- ordered HfMo₀.₅W₀.₅N₂ (space group P6̄m2, no. 187), superlattice, 2/2 stacking: PET-MAD-S 1.6 (machine-learned potential) volume 10.6 Å³ per atom
- SnPbSeS (space group P4/mmm): r2SCAN volume 27.0 Å³ per atom
- cubic perovskite CsSnBr₃: PBEsol volume 38.1 Å³ per atom
- ordered CdS₀.₅Se₀.₅ (space group P6₃mc, no. 186): Stillinger-Weber (force field) volume 26.2 Å³ per atom